TiTc2Si (Fm-3m, no. 225), spin-orbit: if heavy
functional: isotropic Eliashberg theory in r2SCAN
superconducting T_c within the isotropic approximation to Eliashberg theory: 5.4 K

BaMg3Zn2 (P6/mmm, no. 191), spin-orbit: if heavy
functional: isotropic Eliashberg theory in r2SCAN
superconducting T_c within the isotropic approximation to Eliashberg theory: 1.1 K

Ti3S4 (P6_3/m, no. 176), spin-orbit: if heavy
functional: isotropic Eliashberg theory in r2SCAN
superconducting T_c within the isotropic approximation to Eliashberg theory: 0.0 K

TiVC2 (R-3m, no. 166), spin-orbit: if heavy
functional: isotropic Eliashberg theory in r2SCAN
superconducting T_c within the isotropic approximation to Eliashberg theory: 4.8 K

Be3Ti4N6 (R3m, no. 160)
functional: isotropic Eliashberg theory in r2SCAN
superconducting T_c within the isotropic approximation to Eliashberg theory: 5.1 K

tantalum digermanide (TaGe2) (P6_222, no. 180), spin-orbit: if heavy
functional: Eliashberg theory (on r2SCAN's linear response, with PBEsol's spin-orbit correction)
superconducting T_c within the isotropic approximation to Eliashberg theory: 2.4 K
T_c (anisotropic Eliashberg, r2SCAN, any SOC correction included): 2.6 K
dimensionless e-ph coupling constant: 0.58
ω_log (r2SCAN, with any SOC correction): 16.2 meV
Sommerfeld coefficient γ (r2SCAN, SOC-corrected where applicable): 4.45 mJ/(mol K²)
clean-limit London penetration depth (r2SCAN, with any spin-orbit correction): 65 nm
experiment: superconducting temperature = 1.93 K (C40, bulk specimen)

CoNi3H8 (Pm-3m)
functional: isotropic Eliashberg theory in PBEsol
superconducting T_c within the isotropic approximation to Eliashberg theory: 0.0 K

Nd9Th (P4/m)
functional: isotropic Eliashberg theory in r2SCAN
superconducting T_c within the isotropic approximation to Eliashberg theory: 5.8 K

Sc3SnN (Pm-3m), spin-orbit: if heavy
functional: Eliashberg theory (on r2SCAN's linear response, with PBEsol's spin-orbit correction)
superconducting T_c within the isotropic approximation to Eliashberg theory: 0.0 K
T_c (anisotropic Eliashberg, r2SCAN, any SOC correction included): 0.3 K
dimensionless e-ph coupling constant: 0.34
ω_log (r2SCAN, with any SOC correction): 24.7 meV
Sommerfeld coefficient γ (r2SCAN, SOC-corrected where applicable): 8.83 mJ/(mol K²)
r2SCAN λ⟨ω²⟩ with spin-orbit correction where applied: 307 meV²

Nb3Mo2B12 (R-3m, no. 166), spin-orbit: if heavy
functional: isotropic Eliashberg theory in r2SCAN
superconducting T_c within the isotropic approximation to Eliashberg theory: 3.2 K

Ti2Nb2W2Zn (I4/mmm, no. 139), spin-orbit: if heavy
functional: Eliashberg theory (on r2SCAN's linear response, with PBEsol's spin-orbit correction)
superconducting T_c within the isotropic approximation to Eliashberg theory: 1.6 K
T_c (anisotropic Eliashberg, r2SCAN, any SOC correction included): 2.0 K
dimensionless e-ph coupling constant: 0.54
ω_log (r2SCAN, with any SOC correction): 16.5 meV
Sommerfeld coefficient γ (r2SCAN, SOC-corrected where applicable): 21.29 mJ/(mol K²)
clean-limit London penetration depth (r2SCAN, with any spin-orbit correction): 57 nm

Li2PtGe3 (P6_3/mmc, no. 194), spin-orbit: if heavy
functional: Eliashberg theory (on r2SCAN's linear response, with PBEsol's spin-orbit correction)
superconducting T_c within the isotropic approximation to Eliashberg theory: 0.3 K
T_c (anisotropic Eliashberg, r2SCAN, any SOC correction included): 0.3 K
dimensionless e-ph coupling constant: 0.43
ω_log (r2SCAN, with any SOC correction): 10.5 meV
Sommerfeld coefficient γ (r2SCAN, SOC-corrected where applicable): 3.27 mJ/(mol K²)
clean-limit London penetration depth (r2SCAN, with any spin-orbit correction): 77 nm